Calculated properties

Al2GaNAs2 (space group #44)
functional: LDA
DOS near E_F (about ±0.4 eV): 0.045 states/eV per atom